Calculations on Cu5 Ga4 Li5 Zn6 (I-4) with DFT (r2SCAN) yield a formation energy from the elements of -0.2 eV/atom.

Calculations on Hg2 Sr1 Y1 (Fm-3m) with DFT (PBE) yield a formation energy from the elements of -0.5 eV/atom.

With DFT (r2SCAN), we obtain for Rb6Na2Sb2S9 (P-3m1) a formation energy from the elements of -0.9 eV/atom.

Calculations on Te1 Th1 (P-6m2) with r²SCAN+rVV10 yield a formation energy from the elements of -1.2 eV/atom.

Calculations on Be3 Ir1 Ni1 (I4mm) with DFT (r2SCAN) yield a formation energy from the elements of -0.5 eV/atom.

With r²SCAN+rVV10, we obtain for Bi1 La1 Lu1 O2 (C2/m) a formation energy from the elements of -2.9 eV/atom.

With r²SCAN+rVV10, we obtain for In2 S2 Ti1 (P-3m1) a formation energy from the elements of -0.9 eV/atom.

Calculations on Cu1 Se3 Tl1 Zr1 (Cmcm) with hybrid DFT (HSE06) yield a formation energy from the elements of -1.0 eV/atom.

With DFT (r2SCAN), we obtain for Na5As2H (R3m) a formation energy from the elements of -0.5 eV/atom.

Calculations on Mg2TaCu3P4 (P-42m) with DFT-LDA yield a formation energy from the elements of -0.4 eV/atom.

Calculations on Hg1 Na1 (I213) with DFT (r2SCAN) yield a formation energy from the elements of -0.3 eV/atom. In the lab, Hg1 Na1 (Cmcm) shows a formation enthalpy of -42.6 kJ/mol, or -0.221 eV/atom (298 K).

Calculations on Al8 Ta1 W2 (C2/m) with DFT (r2SCAN) yield a formation energy from the elements of -0.2 eV/atom.

Calculations on Ti2O3(CNO)2 (C2/m) with r²SCAN+rVV10 yield a formation energy from the elements of -1.3 eV/atom.

With DFT (PBE), we obtain for Pt2In6Te (I4/mmm) a formation energy from the elements of -0.3 eV/atom.

With DFT (r2SCAN), we obtain for Ga2 H2 Sr1 (P-3m1) a formation energy from the elements of -0.5 eV/atom.

With DFT (r2SCAN), we obtain for NaBa2MnH6 (Fm-3m) (no spin) a formation energy from the elements of -0.4 eV/atom.

With DFT (r2SCAN), we obtain for NbOsB (P-62m) a formation energy from the elements of -0.5 eV/atom.

Calculations on Be1 Si1 Ti1 (P4/nmm) with DFT (r2SCAN) yield a formation energy from the elements of -0.5 eV/atom.

With r²SCAN+rVV10, we obtain for Y6WO12 (R-3) a formation energy from the elements of -3.7 eV/atom. In the lab, it shows a formation enthalpy of -6694 kJ/mol.

Calculations on CH3NH3SnCl3 (Pm) with r²SCAN+rVV10 yield a formation energy from the elements of -0.7 eV/atom.

Calculations on Y2Ag2In (I4/mmm) with DFT (r2SCAN) yield a formation energy from the elements of -0.4 eV/atom.

Calculations on Co1 Cu1 Hf2 Sn2 (P-42c) with DFT (r2SCAN) yield a formation energy from the elements of -0.4 eV/atom.

Calculations on Ni3 Se2 Tl2 (R-3m) with DFT (r2SCAN) yield a formation energy from the elements of -0.2 eV/atom.

Calculations on alamosite (PbSiO3) with DFT (r2SCAN) yield a formation energy from the elements of -2.4 eV/atom. Measurements on PbSiO3 (P2/c) find a formation enthalpy of -2.3749 eV/atom (alamosite).